| Crystal | Symmetry | Case | Method | Result | experiment |
|---|---|---|---|---|---|
| NbW₂ | No. 139 | - | DFT-PBEsol | atomic volume 16.2 Å3/atom | - |
| wurtzite aluminum nitride | - | +2% biaxial strain in the (0001) plane | revPBE | calculated energy gap 3.80 eV | unstrained AlN (wurtzite, P63mc): band gap = 6.23 eV |